PBEsol gives LuNiF5 [C2/c] (remark: doubtful) a m_e* of 4.26 m0.
PBEsol predicts that Al6MoO12 [R-3, #148] (remark: doubtful) has a m_e* of 6.12 m0.